| Compound | Space group | Method | Formation energy from the elements [eV per atom] |
|---|---|---|---|
| LaReN3 | R-3c | r2SCAN | -0.9 |
| La2SnS5 | Pbam | r2SCAN+rVV10 | -1.8 |
| Bi2MgSe4 | R-3m | r2SCAN+rVV10 | -0.7 |
| Al8SbAs7 | F-43m | r2SCANh | -0.6 |
| ZnNbO3F | P21/m | r2SCAN+U | -2.7 |
| BaRuB | P4/nmm | r2SCAN | -0.3 |
| LaMgNi2Ge2 | P-3m1 | r2SCAN | -0.6 |
| ScTe | P63/mmc | r2SCAN | -1.3 |